First-principles data

In$_{3}$AuBa (#107) by PET-MAD-S 1.6 (machine-learned potential) → arithmetic mean of the Voigt and Reuss shear moduli 22.22 GPa, aggregate Young's modulus Y (VRH) 58.41 GPa, C11 80.74 GPa, C12 24.37 GPa, C13 48.48 GPa, C33 72.61 GPa
MgPb$_{2}$BaO (#123) by MACE-MPA-0 (machine-learned potential) → arithmetic mean of the Voigt and Reuss shear moduli 20.01 GPa, aggregate Young's modulus Y (VRH) 52.35 GPa, C11 66.34 GPa, C12 35.78 GPa, C13 25.95 GPa, C33 104.5 GPa
ZnCd$_{2}$MgS$_{4}$ (#6) by MACE-MPA-0 (machine-learned potential) → arithmetic mean of the Voigt and Reuss shear moduli 18.93 GPa, aggregate Young's modulus Y (VRH) 50.89 GPa, highest Gamma-point phonon wavenumber of the calculated cell 328.4 cm-1, Hill-averaged Poisson ratio 0.344, v$_{L}$ (polycrystal) 4.547 km/s, S-wave velocity of the polycrystalline material 2.216 km/s
Cd$_{2}$PCl$_{2}$ (#12) by MACE-MPA-0 (machine-learned potential) (remark: doubtful: it relaxed to a cell whose proportions differ from the given one's by over 8%) → arithmetic mean of the Voigt and Reuss shear moduli 11.26 GPa, aggregate Young's modulus Y (VRH) 30.15 GPa, Hill-averaged Poisson ratio 0.339, v$_{L}$ (polycrystal) 3.339 km/s, S-wave velocity of the polycrystalline material 1.647 km/s, θ$_{D}$^el 185.5 K
NiTaSb (#194) by DFT (PBEsol) → arithmetic mean of the Voigt and Reuss shear moduli 46.42 GPa, aggregate Young's modulus Y (VRH) 128.4 GPa, unscreened plasma energy averaged over polarisation directions 3.446 eV, bare in-plane plasma frequency ω$_{p}$,ab 3.467 eV, direction-averaged ρλ 14.21 10⁻¹⁶ Ω m², bulk resistivity × MFP, basal plane 13.78 10⁻¹⁶ Ω m²
InNa$_{5}$O$_{4}$ (#12) by hybrid DFT (HSE06) → arithmetic mean of the Voigt and Reuss shear moduli 26.21 GPa, aggregate Young's modulus Y (VRH) 67.69 GPa, highest Gamma-point phonon wavenumber of the calculated cell 535.7 cm-1, Hill-averaged Poisson ratio 0.291, v$_{L}$ (polycrystal) 5.315 km/s, S-wave velocity of the polycrystalline material 2.885 km/s
Na$_{2}$KPOS$_{3}$ (#8) by SevenNet-l3i5 (machine-learned potential) → arithmetic mean of the Voigt and Reuss shear moduli 9.61 GPa, aggregate Young's modulus Y (VRH) 25.14 GPa, Hill-averaged Poisson ratio 0.308, v$_{L}$ (polycrystal) 4.086 km/s, S-wave velocity of the polycrystalline material 2.153 km/s, θ$_{D}$^el 252.6 K
Cd$_{3}$ZnMg$_{2}$Se$_{4}$Te$_{2}$ (#1) by DFT (r2SCAN) → arithmetic mean of the Voigt and Reuss shear moduli 16.94 GPa, aggregate Young's modulus Y (VRH) 45.47 GPa, highest Gamma-point phonon wavenumber of the calculated cell 284.4 cm-1, mixing enthalpy with respect to Cm MgZn$_{2}$Se$_{2}$Te and Cm MgCd$_{2}$Se$_{2}$Te 1.254 meV atom⁻¹, Hill-averaged Poisson ratio 0.342, v$_{L}$ (polycrystal) 3.800 km/s